Calculated properties

optPBE-vdW predicts that GaB₄As₄Sb (space group Imm2, no. 44) has a mean electron effective mass of 0.34 electron masses.
r²SCAN gives Zn₄SSe₂Te (space group R3m, no. 160) a mean electron effective mass of 0.14 electron masses.
vdW-DF3-opt1 gives CdSiF₆ (space group R3̄, no. 148) a mean electron effective mass of 0.57 electron masses.
DFT-LDA gives the scandium indium oxide ScIn₃O₆ (space group R3, no. 146) a mean electron effective mass of 0.27 electron masses.
r²SCAN predicts that the lithium zinc bromide Li₂ZnBr₄ (space group I4̄, no. 82) has a mean electron effective mass of 0.41 electron masses.
r2SCAN+D3(BJ)-ATM predicts that Y2CuAgSe4 (space group Cm) has a mean electron effective mass of 0.91 electron masses.
GGA-PBEsol gives the tantalum niobium cobalt silicide TaNb₃Co₄Si₄ (space group P4̄3m, no. 215) a mean electron effective mass of 0.21 electron masses.
r2SCAN+D3(BJ) predicts that BaSrS2O8 (space group R-3) has a mean electron effective mass of 0.48 electron masses.
r2SCAN+D3(BJ) predicts that Lu₄N₂TeSSe (space group Cm, no. 8) has a mean electron effective mass of 0.54 electron masses.
TASK predicts that Cs3AuO (space group Pm-3m) has a mean electron effective mass of 0.49 electron masses.
GGA-PBEsol gives the calcium zinc bromide CaZnBr₂ (space group R3̄m, no. 166) a mean electron effective mass of 0.33 electron masses.
GGA-PBEsol predicts that AgTlInAlF₆ (space group F4̄3m, no. 216) has a mean electron effective mass of 0.53 electron masses.
GGA-PBEsol gives ZnMoO4 (space group I41/a) a mean electron effective mass of 1.02 electron masses.
LDA+SOC gives CaMgPH (space group P4/nmm, no. 129) a mean electron effective mass of 0.39 electron masses.
GGA-PBEsol gives Ca₂MgTeO₆ (space group C2/m, no. 12) a mean electron effective mass of 0.53 electron masses.
PBEsol+D3(BJ) gives GaAl4P4As (space group R3m) a mean electron effective mass of 0.33 electron masses.
GGA-PBEsol predicts that the silver tin lead bromide Ag₂SnPbBr₆ (space group Cm, no. 8) (remark: doubtful) has a mean electron effective mass of 0.57 electron masses.
r²SCAN predicts that the calcium cadmium tin oxide CaCdSn₃O₈ (space group Cm, no. 8) has a mean electron effective mass of 0.30 electron masses.
HSE06+D3(BJ) predicts that La₄TeSe₃S₂ (space group Pm, no. 6) has a mean electron effective mass of 0.61 electron masses.
r2SCAN+rVV10 predicts that ZnGa₄As₄S (space group R3m, no. 160) has a mean electron effective mass of 0.08 electron masses.
mBJ gives Al₂NP (space group P3m1, no. 156) a mean electron effective mass of 0.25 electron masses.
TASK predicts that IrPTe (space group P213) has a mean electron effective mass of 0.73 electron masses.
r²SCAN gives BaSr2CaSeS3 (space group Pm) (remark: doubtful) a mean electron effective mass of 0.43 electron masses.
r²SCAN gives Ba2TiGeO6 (space group Fm-3m) (remark: doubtful) a mean electron effective mass of 2.39 electron masses.
GGA-PBEsol gives Zn₂HfSiO₆ (space group R3, no. 146) a mean electron effective mass of 0.36 electron masses.
HSE predicts that SnSi4C5 (space group Imm2) has a mean electron effective mass of 0.29 electron masses.
GGA-PBEsol gives the zirconium tin carbide ZrSn₂C₃ (space group Imm2, no. 44) a mean electron effective mass of 0.33 electron masses.
GGA-PBEsol predicts that LuAlNb2O8 (space group Cm) has a mean electron effective mass of 1.22 electron masses.
HSE predicts that MgZn₄S₄Te (space group R3m, no. 160) has a mean electron effective mass of 0.20 electron masses.
TASK gives the Sr-Pb compound Sr₂Pb (space group Fm3̄m, no. 225) a mean electron effective mass of 0.49 electron masses.
r²SCAN gives the yttrium aluminum indium oxide Y₆Al₅InO₁₈ (space group Cm, no. 8) a mean electron effective mass of 0.58 electron masses.
r²SCAN gives In₄Se₅S (space group Pm, no. 6) a mean electron effective mass of 0.15 electron masses.